| Compound | Space group | Method | Remark | Hole effective mass (harmonic mean over directions) [m_0] |
|---|---|---|---|---|
| trigonal CaTlO6I | P312 | r²SCAN+D3(BJ)-ATM | doubtful | 4.244 |